r2SCAN meta-GGA gives orthorhombic CoTc3Th2Si4 (space group No. 68) a volume per atom of 17.2 Å^3/atom. HSE06 hybrid DFT predicts that tetragonal Be4Se3S (space group No. 121) has a volume per atom of 16.3 Å^3/atom.